Simulation summary

a-SiO2 (4.1 OH/nm²), H2O adsorbed on a full inhibitor layer of benzotriazole (bound by benzotriazole + OH* → C6H4N3* + H2O; 2.1 per nm²), 1.45 nm² periodic slab, gas held at 10 Pa | transition-state theory on optB88-vdW//r2SCAN+rVV10 (remark: r2SCAN+rVV10 missed its lab check on layers' densities and losses; one patch of a glass that a learned potential made; the slab has a lower form) | log10 of the equilibrium site occupancy (fraction of sites) by the intact molecule at 250 °C, neglecting reactions -6.3